Simulation summary

HSE06 predicts that monoclinic BaSBr in C2/m, monoclinic has a mean distance from the Br site to its 4 nearest neighbours of 3.257 Å.
rev-vdW-DF2 gives trigonal Se in P3121 (+4.5% uniaxial strain along [11-20]) a lowest optical phonon at the zone centre (negative if imaginary) of 118.0 cm⁻¹.
HSE06 predicts that K2CN2 in C2/m has a formation energy of -0.47 eV per atom.
r2SCAN gives trigonal MgGeTeO6 in P312, trigonal a volume of 10.8 Å³ per atom.
PBEsol gives monoclinic FeCoPtNi in P2/m, monoclinic a lattice constant a of 4.346 Å, a lattice constant b of 2.632 Å, a lattice constant c of 4.404 Å, a density of 12.76 g/cm³, a mean distance to the nearest neighbour of 2.540 Å and a β of the conventional cell of 107.8 °.
SevenNet-l3i5 (machine-learned potential) gives hexagonal SrMg5 in P6/mmm, hexagonal a volume of 28.0 Å³ per atom.
HSE06 predicts that cubic CaIn in Pm-3m, cubic has an elastic constant C44 of 38.80 GPa and a Poisson's ratio (Hill average) of 0.227.
PBEsol predicts that monoclinic MgMn2Hg2Te5 in Cm, monoclinic has a volume of 32.4 Å³ per atom.
r2SCAN predicts that orthorhombic Pb2Hg2SeTe3 in Pmm2, orthorhombic has a density of 8.709 g/cm³, a mean distance to the nearest neighbour of 3.034 Å, a lattice constant a of 4.441 Å, a lattice constant b of 6.221 Å, a lattice constant c of 8.815 Å and a mean distance from the Hg site to its 6 nearest neighbours of 3.084 Å.
PBEsol+DMFT gives tetragonal Ag8Fe in I4/mmm, tetragonal (remark: not the ground state) a calculated band gap of 0.00 eV.
r2SCAN+D3(BJ) predicts that monoclinic SrVI4 in P2/m, monoclinic has a shear modulus (Hill average) of 8.49 GPa, a Young's modulus (Hill average) of 21.42 GPa, a largest spin moment on one atom of 2.679 μB and a Poisson's ratio (Hill average) of 0.262.
MACE-MPA-0 (machine-learned potential) gives Zn7S5SeTe in R3m (remark: without LO-TO splitting) a highest zone-center phonon frequency of 261 cm⁻¹.
PBEsol predicts that rhombohedral LiLaTe2 in R-3m, rhombohedral has a calculated smallest direct gap of 1.824 eV.
r2SCAN gives monoclinic NbVMo4 in P21/m, monoclinic (+2.4% equibiaxial strain in (001)) a density of states within about 0.4 eV of the Fermi level of 0.585 states/eV per atom and a mean in-plane stress, positive in tension of 8.635 GPa.
rVV10 gives Mo3Se2S2Te2 in Cm (at 4.5 GPa) (remark: doubtful) a mean electron effective mass of 0.61 electron masses.
r2SCAN gives palmierite-type K2PbMo2O8 (remark: doubtful) a mean electron effective mass of 1.54 electron masses.
PBEsol predicts that B2 WMo has a density of states within about 0.2 eV of the Fermi level of 0.519 states/eV per atom and a mean Fermi velocity of 6.413 10⁵ m/s.
optPBE-vdW gives hexagonal MgSc2GeO6 in P-6m2, hexagonal a hole mass (harmonic mean over directions) of 1.306 m_e.
PBEsol predicts that trigonal Nb2Sn2S7Se in P3m1, trigonal (at 1 gigapascals) has a density of states within about 0.4 eV of the Fermi level of 0.352 states/eV per atom.
r2SCAN gives YGaI2Cl2 in P-1 (+2% biaxial strain in the (001) plane) (remark: doubtful) a hole mass (harmonic mean over directions) of 0.828 m_e.
r2SCAN gives monoclinic Ca2CrNbO6 in C2/m, monoclinic a net magnetic moment of 0.30 μB per atom.
PBEsol gives triclinic Ca2CrAs3 in P-1, triclinic a density of 4.590 g/cm³, a mean distance to the nearest neighbour of 2.501 Å, a lattice constant a of 6.084 Å, a lattice constant b of 6.148 Å, a lattice constant c of 7.923 Å and a mean distance from the As site to its first shell of neighbours of 2.296 Å.
LDA gives hexagonal CoCuSn3 in P63mc, hexagonal a density of states within about 0.2 eV of the Fermi level of 0.424 states/eV per atom.
r2SCAN+D3(BJ) gives monoclinic C8H6S2 in P21/c, monoclinic (+1.5% [001] uniaxial strain) (remark: doubtful) a hole mass (harmonic mean over directions) of 3.867 m_e.
HSE06 predicts that tetragonal Sc3Au2In in P4/mmm, tetragonal (remark: doubtful: it includes the strain energy of another functional's geometry) has a formation energy of -0.74 eV per atom.
r2SCAN gives TaMo in Fd-3m a bulk modulus of 237 GPa.
PET-OMat-S (machine-learned potential) gives hexagonal TaTiSi in P-62m, hexagonal (remark: without LO-TO splitting) a highest zone-center phonon frequency of 473 cm⁻¹.
PET-OMat-S (machine-learned potential) predicts that tetragonal BeHg4Se5 in I-4, tetragonal (under biaxial strain of +1.6% in the (100) plane, other dimensions fixed) has an energy relative to the unstrained cell of 4.401 meV/atom and a mean in-plane stress, positive in tension of 1.547 GPa.
HSE06 predicts that monoclinic Au6In2Bi in C2/m, monoclinic has a volume of 20.2 Å³ per atom.
SG4 gives trigonal Cs3Na3Sb2 in P3m1, trigonal (remark: doubtful: the gap is so narrow that the bands may be inverted) a mean electron effective mass of 0.12 electron masses.
r2SCAN+D4 gives tetragonal K3Na2AuO2Te in P-4m2, tetragonal (+2% equibiaxial strain in (001)) a hole mass (harmonic mean over directions) of 1.622 m_e, an energy relative to the unstrained cell of 3.626 meV/atom and a mean in-plane stress, positive in tension of 1.051 GPa.
PBEsol+DMFT predicts that tetragonal RuCoAl2 in P4/mmm, tetragonal (with the lattice vectors of FeCoAl2) has a largest lasting moment of a d shell in the paramagnet of 0.092 μB, a largest instantaneous moment of a d shell of 1.318 μB and a mass enhancement of the quasiparticles of 1.242.